Calculated properties

* reaction Ta(CH3C(CH2)(CH3)N)(N(CH3)2)3* → Ta(N(CH3)2)3* + CH3C(CH2)(CH3)N* on Al-terminated Al3Ta(110): rev-vdW-DF2 (remark: this method puts whole depositions too far uphill) reaction energy at infinite separation of the adsorbed species 0.56 eV
* reaction Ni(Cp)* → Ni* + (Cp)* on Al/Ni-terminated NiAl(110) precovered with 12.8 Al per nm², slab cell with a surface area of 0.94 nm²: rev-vdW-DF2 (remark: this method puts whole depositions too far uphill; the surface itself rearranges) reaction energy at infinite separation of the adsorbed species -0.15 eV
* the reaction CH3CCH* → CH3C* + CH* on Si-terminated Mo3Si(110): rev-vdW-DF2 (remark: not checked against measurements) reaction energy at infinite separation of the adsorbed species 0.47 eV
* loss of one Br atom from adsorbed AlBr2 to the surface, forming AlBr* and Br*, on Al-terminated Al3Ti(110): r2SCAN+rVV10//rev-vdW-DF2 (remark: this method puts whole depositions too far uphill) reaction energy at infinite separation of the adsorbed species 0.33 eV
* organosilicate glass (SiCOH) with two methyl groups to three Si (modelled as Si27C18O45H54), reaction Si-CH3 + H2O → Si-OH + CH4 of one molecule with one Si-CH3 bond, at one 1.83 Å bond picked for a low transition state, with the attacked Si bonded to 3 O and 1 C, and the leaving C to 3 H and 1 Si at angles of 110°, 111° and 113° to the bond: r2SCAN+rVV10 (remark: this method missed its lab check on reaction energies; the glass is a bond-switching model) final-state energy relative to the free reactant molecule and pristine glass (by-product in the gas phase, negative if exoergic) -1.33 eV
* methyl-functionalized amorphous SiO2 (model of SiOCH) with 2.8 Si-CH3/nm² and 1.4 OH/nm², reaction [CH3O3S]* + Ru(tmm)(CO)3 → [CH3O3S]Ru(tmm)(CO)2* + CO (Ru(tmm)(CO)3 = tricarbonyl(trimethylenemethane)ruthenium) at a full inhibitor layer of methanesulfonic acid (bound by MeSO3H + OH* → CH3SO3* + H2O; 0.7 per nm²), in-plane cell area 1.45 nm²: HSE06-D3(BJ)//r2SCAN+rVV10 (remark: not checked against measurements; one patch of a glass that a learned potential made; the slab may have a lower form) reaction energy before product desorption, relative to the separated reactants 1.05 eV, reaction energy from the separated reactants to the separated products 1.14 eV
* the reaction CH3N(CH2)CH2CH(CH3)O* → CH3N(CH)CH2CH(CH3)O* + H* on Ni(111): r2SCAN+rVV10//rev-vdW-DF2 (remark: not checked against measurements) reaction energy at infinite separation of the adsorbed species -0.01 eV
* a-Si3N4 with 4.3 NH2/nm² and 4.3 NH/nm², reaction N-H* + Ta(NMe2)5 → N-Ta(NMe2)4* + HNMe2 (Ta(NMe2)5 = pentakis(dimethylamido)tantalum), in-plane cell area 1.16 nm²: ωB97M-V//r2SCAN+rVV10 (remark: not checked against measurements; its edge-sharing tetrahedra may be unusually reactive; one patch of a glass that a learned potential made; the slab has a lower form) reaction energy before product desorption, relative to the separated reactants -1.44 eV, reaction energy from the separated reactants to the separated products -0.73 eV, E(separated products) − E(separated reactants), with the surface annealed -0.88 eV, product desorption energy 0.71 eV
* the reaction C2H6* → C2H5* + H* on Cu(111): rev-vdW-DF2 (remark: not checked against measurements) reaction energy at infinite separation of the adsorbed species 0.91 eV
* hydroxylated m-ZrO2(-111) slab carrying 4.5 bridging OH per nm², reaction C4H12NOSi* + H2 → C4H13NOSi + H* at a full inhibitor layer of bis(dimethylamino)dimethylsilane (bound by SiMe2(NMe2)2 + H* → SiC4H12N* + C2H7N; 2.3 per nm²), in-plane cell area 1.33 nm²: ωB97M-V//r2SCAN+rVV10 (remark: r2SCAN+rVV10 missed its lab check on layers' densities and losses) reaction energy before product desorption, relative to the separated reactants 1.50 eV
* H-terminated Si(001)-(2×1) except at the reaction site, reaction Cl* + H* → HCl(g) (recombinative desorption) at neighbouring atoms of two dimers in one row (Ge-Cl and Ge-H), in-plane supercell area 2.36 nm²: r2SCAN+rVV10 (remark: not checked against measurements) net reaction energy to the desorbed, separated products 2.39 eV
* bare (110) face of molybdenum, reaction [C2H5O]* + Ru(tmm)(CO)3 → [C2H5O]Ru(tmm)(CO)2* + CO (Ru(tmm)(CO)3 = tricarbonyl(trimethylenemethane)ruthenium) at a full inhibitor layer of ethanol (bound by EtOH → C2H5O* + ½ H2; 5.9 per nm²), less one molecule per cell,, in-plane cell area 1.54 nm²: r2SCAN+rVV10 (remark: not checked against measurements; the reference layer relaxed to a lower form) reaction energy from the separated reactants to the separated products -0.70 eV
* bare W(110), reaction Mo(MeCp)(CO)2(NO) → Mo(MeCp)(CO)(NO)* + CO* (Mo(MeCp)(CO)2(NO) = dicarbonyl(methylcyclopentadienyl)(nitrosyl)molybdenum) at a full inhibitor layer of acetic acid (bound by AcOH → C2H3O2* + ½ H2; 7.4 per nm²), 1.48 nm² cell: r2SCAN+rVV10 (remark: not checked against measurements; a product has no bond to the surface, and might desorb; the inhibitors move aside, over an unknown barrier) reaction energy before product desorption, relative to the separated reactants 1.42 eV
* bare (100) face of TiN, reaction RuO4 → RuO3* + O* at a full inhibitor layer of isopropanol (bound by iPrOH → C3H7O* + ½ H2; 5.0 per nm²), less one molecule per cell,, in-plane cell area 1.78 nm²: optB88-vdW//r2SCAN+rVV10 (remark: not checked against measurements; its electronic state is in doubt; other bonds change too) reaction energy before product desorption, relative to the separated reactants -7.35 eV
* reaction CHNH* → CH* + NH* on Si-terminated PtSi(011) (axes b < a < c): r2SCAN+rVV10//rev-vdW-DF2 (remark: not checked against measurements; the surface itself rearranges) reaction energy at infinite separation of the adsorbed species 0.77 eV
* loss of one Br atom from adsorbed SiH2Br2 to the surface, forming SiH2Br* and Br*, on Si-terminated NbSi2(10-12): rev-vdW-DF2 (remark: not checked against measurements) reaction energy at infinite separation of the adsorbed species -0.84 eV
* bond-breaking step that turns adsorbed SiF4 into adsorbed SiF3 plus fluorine adatom on Co/Si-terminated CoSi(100): r2SCAN+rVV10//rev-vdW-DF2 (remark: not checked against measurements; the slab's lower magnetic state isn't used) reaction energy at infinite separation of the adsorbed species -0.64 eV
* reaction Ru(Me-amd)2(CO)* → Ru(Me-amd)(CO)* + Me-amd* on Ru(10-15), Me-amd: N,N'-dimethylacetamidinate: rev-vdW-DF2 (remark: this method puts whole depositions too far uphill) reaction energy at infinite separation of the adsorbed species -0.66 eV
* Si32P4O74 model of phosphosilicate glass with one phosphorus atom per eight silicon atoms, reaction P=O + NH3 → P(NH2)-OH of one molecule with one P=O bond, typical-bond average, N = 3: r2SCAN+rVV10 (remark: this method missed its lab check on reaction energies; the glass is a bond-switching model) overall reaction energy from the free gas molecule and guest-free glass to the product (negative if downhill) 0.58 eV
* the reaction AlH3(N(CH3)3)* → AlH2(N(CH3)3)* + H* on Al/Co-terminated CoAl(110): rev-vdW-DF2 (remark: this method puts whole depositions too far uphill) reaction energy at infinite separation of the adsorbed species -0.15 eV
* amorphous Si2N2O with 1.7 NH2, 3.4 OH and 3.4 NH per nm², reaction N-H* + HfCl4 → N-HfCl3* + HCl, 1.18 nm² cell: optB88-vdW//r2SCAN+rVV10 (remark: not checked against measurements; its edge-sharing tetrahedra may be unusually reactive; one patch of a glass that a learned potential made; the slab has a lower form) reaction energy before product desorption, relative to the separated reactants -0.59 eV, reaction energy from the separated reactants to the separated products -0.14 eV, product desorption energy 0.45 eV
* elementary step CH4* → CH3* + H* on Si-terminated MoSi2(10-11) (hexagonal phase): r2SCAN+rVV10//rev-vdW-DF2 (remark: not checked against measurements) reaction energy at infinite separation of the adsorbed species -0.51 eV
* the reaction Ta(N(CH3)2)3(NH2)* → Ta(N(CH3)2)3* + NH2* on N-terminated ε-TaN(10-11): r2SCAN+rVV10//rev-vdW-DF2 (remark: this method puts whole depositions too far uphill) reaction energy at infinite separation of the adsorbed species -0.50 eV
* (3 NH2 + 1 NH3) per 4 top Al atoms on AlN(0001), reaction N-H* + Mo(NtBu)2(NMe2)2 → N-Mo(NtBu)(NHtBu)(NMe2)2* (Mo(NtBu)2(NMe2)2 = bis(tert-butylimido)bis(dimethylamido)molybdenum), in-plane cell area 1.00 nm²: rev-vdW-DF2//r2SCAN+rVV10 (remark: not checked against measurements; the polar slab has an unscreened field) ΔE, separated reactants → adsorbed products, annealed surface 0.80 eV